Calculated properties

According to PET-OMAD-S (machine-learned potential), Y$_3$RuGa$_3$Ge$_2$ (No. 189) has a volume per atom of 19 Å^3/atom.
According to HSE06, FeCo$_4$Pd$_5$PtCu (No. 6) (remark: doubtful: the cell isn't fully relaxed) has a D(E) averaged from about 0.4 eV below to about 0.4 eV above E$_F$ of 0.264 states/eV per atom, a spin polarisation near the Fermi level of -29.32 % and a largest local magnetic moment (spin contribution) of 3.665 μB.